Simulation summary

[r2SCAN+rVV10] C10H12IN3O (P-1): hole mass (at 3° from a) = 5.8 m_e